Computed values

Crystal, Symmetry, Case, measured, Theory, Remark, Result
tungsten disulphide (WS2), -, two-dimensional (2D) nanosheet, -, DFT-PBEsol, -, CBM depth below vacuum 3.8 eV
orthorhombic Al2Zn, No. 71, "Ge at the Al position, on 1 of 18 sublattice sites", -, DFT (LDA), -, density of states N(E) averaged over approximately EF ± 0.4 eV 0.337 states/eV per atom
tetragonal MnN2Na4S, No. 123, "neutral missing Na atom (10-fold site), periodic cell with 32 atoms", -, MS2, -, density of states N(E) averaged over approximately EF ± 0.4 eV 0.275 states/eV per atom; spin polarization ratio near the Fermi energy 61.64 %; maximum site-projected spin moment 1.716 μB
tetragonal As2CaCo2(101) surface, No. 139, thickness t = 3.7 Å, -, DFT-PBE, -, magnetic moment per atom 0.0 μ_B/atom
monoclinic AlN3Sc2(001) surface, No. 12, thickness t = 5.9 Å, -, DFT-r2SCAN, -, calculated bandgap energy 2.0 eV
monoclinic Al2As3Ga4P3, No. 8, -, -, DFT-PBE, -, unit-cell parameter a 14.75 Å; cell parameter along the b axis 3.968 Å; c-axis lattice parameter 9.472 Å; calculated density 4.052 g/cm^3; mean nearest-neighbour (NN) spacing 2.410 Å; angle between the a and c axes of the conventional cell 105.8 degrees
monoclinic As2Ga4InP3(010) surface, No. 8, thickness t = 5.9 Å, -, DFT-PBEsol, -, ionization potential 5.2 eV
trigonal AlCTaZr, No. 164, "Pb at the Al position, 12.5% Pb-doped", -, DFT-PBE, -, density of states N(E) averaged over approximately EF ± 0.4 eV 0.361 states/eV per atom
orthorhombic Al2Ga3Sb5, No. 44, -, -, DFT-PBE, -, volume per atom 30 A^3/atom
rhombohedral CHfNNb(11-20) surface, No. 160, thickness t = 4.8 Å, -, DFT-PBE, -, mean nearest-neighbour (NN) spacing 2.157 Å; film thickness measured between the outermost atomic centers 3.253 Å; minimum interatomic distance 2.124 Å
AlVC2, P63mc, -, -, HSEsol, -, calculated largest Eg near the Fermi energy 1.094 eV; calculated HOMO-LUMO energy gap ΔEHL 1.094 eV
o-silicon diphosphide, No. 55, "two-dimensional (2D) nanosheet, 2 layers thick", -, PET-MAD-S 1.6+D3(BJ) (machine-learned potential), -, cleavage energy Ecl 0.3 J/m2
SbInSe2Te, R3m, "neutral Se-on-Sb antisite, 35-atom cell, from the pure elements", -, DFT (LDA), doubtful: it includes the strain energy of another functional's geometry, energy of formation 1.4 eV
La3YO6, P3m1, "(11-20) surface, 5.8 Å film", -, r2SCANh, -, ionization potential 4.3 eV
HfAl3, C2/m, "neutral Al-on-Hf antisite, 32-atom cell", -, DFT-r2SCAN, -, average outward displacement of the defect's nearest neighbors -0.024 Å; maximum host-atom displacement Δr_max 0.071 Å
monoclinic MgO2Zn, No. 12, "neutral missing Mg atom, periodic cell with 48 atoms", Mg0.5Zn0.5O (alloy): band gap 4.5 eV (film), HSE06+D3(BJ), -, calculated largest Eg near the Fermi energy 3.670 eV; calculated HOMO-LUMO energy gap ΔEHL 0.000 eV; maximum site-projected spin moment 0.235 μB
Cl6LuY, -, two-dimensional (2D) nanosheet, -, DFT-PBEsol, -, unit-cell parameter a 6.767 Å; vertical height h between the lowest and highest atoms 2.950 Å
trigonal Al6As5Sb(10-10) surface, No. 157, thickness t = 12.2 Å, -, DFT-PBE, doubtful: it includes the strain energy of another functional's geometry, surface energy per unit area 0.7 J/m2
orthorhombic Si8Ta3Ti, No. 21, "neutral interstitial H atom, periodic cell with 24 atoms", -, DFT-r2SCAN, -, density of states N(E) averaged over approximately EF ± 0.4 eV 0.273 states/eV per atom
rhombohedral bismuth(III) telluride (Bi2Te3), No. 166, "two-dimensional (2D) nanosheet, 1 ML", Bi2Te3 (R-3m): electron affinity 5.2 eV, DFT-HSE06, -, CBM depth below vacuum 4.2 eV
cubic boron nitride (BN), No. 216, "(110)-oriented surface, thickness t = 7.6 Å", -, DFT-r2SCAN, -, ionization potential 6.8 eV
PdNiSi2, Pmc21, "(010) surface, 11.7 Å film", -, DFT-PBEsol, -, electron work function 4.4 eV
NbMoCN, P3m1, -, -, DFT-PBE, -, unit-cell parameter a 2.934 Å; c-axis lattice parameter 5.784 Å; calculated density 8.273 g/cm^3; mean nearest-neighbour (NN) spacing 2.207 Å; minimum interatomic distance 2.182 Å
tetragonal tungstic oxide, No. 130, "Nb at the W position, on 1 of 8 sublattice sites", -, DFT-PBEsol, doubtful, substitutional energy 0.2 eV